First-principles data

With r2SCAN meta-GGA, we obtain for an O atom (neighbours Ga at 1.86 Å (which has 4 O), Ga at 1.95 Å (4 O), Ga at 2.02 Å (4 O); 2.91 Å from the defect) at an O vacancy (charge +1; the missing O was bonded to 2 Ga and 1 Zn; nearest metals Ga at 1.8 Å, Ga at 2.1 Å, Zn at 2.4 Å, Ga at 2.8 Å and Ga at 3.2 Å) in amorphous Ga-Zn oxide (Ga:Zn = 5:1) (remark: not checked against measurements; a learned potential made the glass; this form is never the stable one in HSE06) a ¹⁷O isotropic hyperfine coupling constant of -144 MHz, a ¹⁷O hyperfine principal value (smallest in magnitude) of -136 MHz, a principal ¹⁷O hyperfine coupling constant of intermediate magnitude of -137 MHz and a largest-magnitude principal component of the oxygen-17 hyperfine interaction of -160 MHz.

Calculations on an inhibitor layer of pentanenitrile (bound by BuCN → C5H8N* + ½ H2) on clean tungsten (110) surface (1.48 nm² supercell) with rev-vdW-DF2//r²SCAN+rVV10 (remark: r2SCAN+rVV10 missed its lab check on layers' densities and losses) yield a reaction energy per additional molecule on increasing the coverage from 0 to 0.7 nm⁻² of -3.03 eV, a reaction energy per additional molecule on increasing the coverage from 0.7 to 1.3 nm⁻² of -3.25 eV, a reaction energy per additional molecule on increasing the coverage from 1.3 to 2 nm⁻² of -3.25 eV, a reaction energy per additional molecule on increasing the coverage from 2 to 2.7 nm⁻² of -2.21 eV and a reaction energy per additional molecule on increasing the coverage from 2.7 to 3.4 nm⁻² of -0.24 eV.

Calculations on gaseous TaCl4(NH2) (name: amidotetrachlorotantalum) with binary-encounter-Bethe (BEB) theory on Hartree-Fock orbitals with an ωB97M-V threshold (remark: not checked against measurements; Hartree-Fock's electronic state may differ from DFT's) yield a maximum total electron-impact ionization cross section of 17.9 Å² and an energy of the electron-impact ionisation cross-section maximum of 74 eV.

Calculations on an O atom (bonded to 3 In and 1 Zn; 2.83 Å from the defect) at an O vacancy (charge +2; the missing O was bonded to 2 In and 2 Zn; nearest metals Zn at 2.3 Å, In at 2.5 Å, In at 2.7 Å, Zn at 3.1 Å and Zn at 3.2 Å) in amorphous In-Zn oxide (In:Zn = 1:1) with LAK on r²SCAN geometries (remark: such values missed their lab check; a learned potential made the glass) yield a C_Q(¹⁷O) of 2.12 MHz.

Calculations on the Si–O bond-breaking reaction of Si(OH)<sub>3</sub>-OHf(OH)<sub>3</sub> (a molecular model of hafnium silicate) with HF and H<sub>3</sub>O⁺ acting together in water (3 more waters included explicitly, 1 mol dm⁻³ etchant with its components already associated, proceeds associatively) with LC-ωPBE-D3(BJ)/SMD//B3LYP-D4 (remark: this method missed its lab check; the metal has fewer neighbors than in many solids, so may react far more easily than its film; the metal may hold too few waters; forms with a further bridge, which can be much lower, were left out) yield a largest free energy barrier at 25 °C measured from the reactants or any preceding minimum of 61.0 kJ mol⁻¹ and a decadic logarithm of the Eyring–Polanyi rate per bond in s⁻¹ at 25 °C with the pre-formed etchant complex at 1 mol dm⁻³ of 2.1.

Calculations on w-AlN:Lu with Lu at 4.17% of cation sites (unstressed, disorder represented by a single Al<sub>46</sub>Lu<sub>2</sub>N<sub>48</sub> quasirandom cell) with HSE06 hybrid DFT (remark: not checked against measurements) yield a lattice parameter a of 3.131 Å and a c of 4.992 Å.

Calculations on vacancy-assisted nickel migration in cubic C1 Ti1 (Fm-3m) (substituting for C, as a complex with a vacant C site) with r2SCAN meta-GGA yield a Bader atomic charge of nickel in the transition-state configuration of -0.75 e, a magnetic moment of Ni at the transition state of 0.0 Bohr magnetons, a defect relaxation volume in the saddle-point configuration of 14.1 Å³, a minimum Ni-C distance at the transition state of 1.94 Å and a minimum Ni-Ti distance at the transition state of 2.23 Å.

With HSE06 hybrid DFT, we obtain for Ti<sub>Si</sub> in β-Si<sub>3</sub>N<sub>4</sub> (P6<sub>3</sub>/m) (remark: this method missed its lab check on levels) a zero-phonon energy for hole capture at a centre of charge -1 of 3.58 eV, a reorganization energy for hole capture by the q = -1 defect of 0.76 eV, a mean phonon energy of the q → q + 1 hole-capture transition with q = -1 of 108 meV, a Huang–Rhys factor S (lower bound, hole capture, q = -1) of 7.0, a classical NMP hole-capture barrier (initial charge state -1) of 2.63 eV and a photoluminescence peak energy for radiative recombination of a valence-band hole with the defect in charge state -1 of 2.82 eV.

Calculations on Mn in place of one Ru atom in the top plane of the Ru(0001) surface with RPBE on rescaled rev-vdW-DF2 geometries (remark: the same calculation in rev-vdW-DF2 missed its lab check on pure metals) yield an E<sub>f</sub>(Mn_Ru) referenced to a free Mn atom and solid Ru of -3.50 eV and a segregation energy E<sub>seg</sub> with respect to the same type of site at a depth of 4.2 Å (negative if this site is favoured) of -0.31 eV.

Calculations on titanium-doped HfO<sub>2</sub> in the polar Pca2_1 phase, Ti on 6.25% of cation sites ((111) film, -1% biaxial strain, Hf<sub>30</sub>Ti<sub>2</sub>O<sub>64</sub> SQS cell, homogeneous polarization switching with polar and spacer layers interchanged) with r2SCAN meta-GGA (remark: not checked against measurements) yield a ferroelectric switching barrier of 55.7 meV per formula unit, an energy difference between the reversed and initial states at fixed dopant positions of 0.0 meV per formula unit and a c-axis spontaneous polarization, half the polarization change on switching of 54.4 μC/cm2.

With rev-vdW-DF2, we obtain for the splitting of adsorbed HCO into adsorbed CO and one hydrogen adatom on the silicon-terminated (10-11) plane of hexagonal MoSi<sub>2</sub> (remark: the saddle has no imaginary mode on a rigid slab; a much lower path may exist; the saddle is mainly another motion than the bond's breaking) a C-H separation at the saddle point for the dissociating bond of 1.28 Å, a net Bader charge on the adsorbate in the activated complex of -0.76 e and a ZPE correction to E<sub>a</sub>,fwd of -0.09 eV.

With r²SCAN with half a core hole, we obtain for an O atom (neighbours Zn at 1.94 Å (which has 4 O), In at 2.05 Å (5 O), In at 2.06 Å (5 O)) in amorphous phase of InGaZnO<sub>4</sub> (270 K/ps quench) (defect-free quenched configuration #2, spectral broadening 1 eV, measured ZnO peak used as the energy calibration standard) (remark: not checked against measurements; a learned potential made the glass) an oxygen K-edge photoabsorption cross section at peak 1 of 4 of 0.84 Mb, a cross section at the 2nd of 4 maxima in the O K-edge NEXAFS of 0.95 Mb, an O K-edge XANES intensity at the top of peak 3 of 4 (as a cross section) of 0.56 Mb and a cross section at the 4th of 4 maxima in the O K-edge XANES of 0.52 Mb.

With one-shot HSE06 on r²SCAN+rVV10 orbitals and geometries, we obtain for a free-standing (110) slab of monoclinic (P21/c) Hf<sub>0.5</sub>Zr<sub>0.5</sub>O<sub>2</sub> with 8 cation layers (38 Å² in-plane cell with alternate Hf and Zr layers, 2 O replaced by 2 × 2 F at each of the two surfaces) (remark: this method missed its lab check; the k-mesh can miss a band edge) an ionization energy (IE) from the bulk VBM to the higher of the two faces' vacuum levels of 10.51 eV and a bulk-based ionization potential (IP) of the surface with lower E<sub>vac</sub> of 10.44 eV.

Calculations on the reaction SiCl3* + H* → SiCl2* + HCl(g) (elimination from an adsorbed fragment; the group's Cl leaves with the other site's H, and its Si atom bonds to that site) at two bonded surface atoms (Si-SiCl3 and Si-H) on otherwise H-covered Si(110) (1.25 nm² cell) with rev-vdW-DF2//r²SCAN+rVV10 (remark: not checked against measurements) yield an activation energy of 2.82 eV and a reverse activation barrier E<sub>a</sub>,r with respect to the adsorbed products of 0.63 eV.

Calculations on a Zn atom (bonded to 4 O at 1.97 to 2.01 Å) in a-InZnO (In:Zn = 1:5) (non-defective cell, melt-quench realization 2) with r²SCAN with semicore states (remark: such values missed their lab check; a learned potential made the glass) yield a C_Q (e²qQ/h) of ⁶⁷Zn of -18.5 MHz.

With r²SCAN on PBEsol geometries, we obtain for randomly placed W vacancies in WSi2 (I4/mmm) (5.8 per 100 lattice sites, or 17% of the W sites) a g(E<sub>F</sub>), electronic density of states per atom at the Fermi level of 0.12 states/(eV atom).

With ωB97M-V//ωB97X-D3(BJ), we obtain for cleavage of the Ni(C<sub>2</sub>H<sub>4</sub>)(CO)–CO bond in gas-phase Ni(C<sub>2</sub>H<sub>4</sub>)(CO)<sub>2</sub> (remark: not checked against measurements) a BDE at 0 K of 1.49 eV.

Calculations on HfCl4 adsorbed on a full inhibitor layer of trimethoxy(propyl)silane (bound by Si(nPr)(OMe)3 + H* → SiC5H13O2* + CH4O; 1.6 per nm²) on amorphous Ta2O5 with 4.7 OH per nm² (1.27 nm² cell, gas at 10 Pa) with transition-state theory on optB88-vdW//r²SCAN+rVV10 (remark: not checked against measurements; one patch of a glass that a learned potential made; the slab has a lower form; with estimated vibrations) yield a log10 of the equilibrium fractional coverage of the molecular (non-dissociated) precursor state at 250 °C, ignoring its reactions of 0.0.

Calculations on a two-atom system of uncharged Sc and Cu in free space (lowest state found, E(AB) − E(A) − E(B)) with scalar-relativistic ωB97M-V (remark: not checked against measurements) yield a V(r = 1.1 Å) of 45.67 eV, a V(r = 1.2 Å) of 28.55 eV, a V(r = 1.3 Å) of 17.89 eV, a V(r = 1.4 Å) of 11.30 eV, a V(r = 1.5 Å) of 7.190 eV and a V(r = 1.6 Å) of 4.567 eV.

Calculations on the reaction AlH2(EtCp)* → AlH2* + (EtCp)* on Al-terminated RuAl(100) with harmonic transition-state theory on rev-vdW-DF2 (remark: this method missed its lab check on barriers) yield a log10 of the forward rate coefficient in s⁻¹ at 200 °C of 5.6, a log10 of the forward rate coefficient in s⁻¹ at 300 °C of 6.8, a log10 of the forward rate coefficient in s⁻¹ at 400 °C of 7.7, a log10 k<sub>b</sub> (s⁻¹ per site, unit coverages) at 300 °C of 7.7 and a log₁₀ of the surface reaction probability per collision from the gas phase at 300 °C of 0.0.

Calculations on NH3 adsorbed on a full inhibitor layer of (dimethylamino)trimethylsilane (bound by SiMe3(NMe2) + H* → SiC3H9* + C2H7N; 2.8 per nm²) on a-SiO<sub>2</sub> (4.1 OH/nm²) (A = 1.45 nm², P = 10 Pa) with transition-state theory on HSE06-D3(BJ)//r²SCAN+rVV10 (remark: r2SCAN+rVV10 missed its lab check on layers' densities and losses; one patch of a glass that a learned potential made; the slab has a lower form) yield a log10 of the equilibrium fractional coverage of the molecular (non-dissociated) precursor state at 250 °C, ignoring its reactions of -8.2.

Calculations on wurtzite-type AlN with magnesium substituted on 16.7% and zirconium on 16.7% of the cation sites ((0001) thin film under -2% biaxial strain, one quasirandom Al<sub>32</sub>Mg<sub>8</sub>Zr<sub>8</sub>N<sub>48</sub> supercell) with r²SCAN+rVV10 (remark: not checked against measurements) yield a piezoelectrically stiffened longitudinal sound velocity along the c axis of 9.12 km/s.

Calculations on the initial uptake of HfCl4 with no inhibitor on native tungsten oxide, modeled as amorphous WO<sub>3</sub> with 4.1 OH groups per nm², relative to amorphous SiO<sub>2</sub> with 4.1 OH groups per nm² (10 Pa precursor partial pressure) with transition-state theory on optB88-vdW//r²SCAN+rVV10 (no better than guessing on published processes) (remark: r2SCAN+rVV10 missed its lab check on sticking probabilities; first steps on ideal surfaces, not a film's selectivity; one patch of a glass that a learned potential made; the slab has a lower form; this approach missed its lab check on selectivity) yield a log₁₀ of the uptake-rate ratio of oxidized W to SiO<sub>2</sub> at 150 °C of 0.0, a log₁₀ of the uptake-rate ratio of oxidized W to SiO<sub>2</sub> at 250 °C of 0.0 and a log₁₀ of the uptake-rate ratio of oxidized W to SiO<sub>2</sub> at 350 °C of 0.1.

With ωB97M-V//ωB97X-D3(BJ), we obtain for the reactant complex of the gas-phase ligand exchange MoH2Cp2 + Al(CH3)2Cl → MoHCp2Cl + AlH(CH3)2 (singlet spin state) (remark: not checked against measurements) a 298 K enthalpy referenced to the isolated reactants of -89.2 kJ mol⁻¹.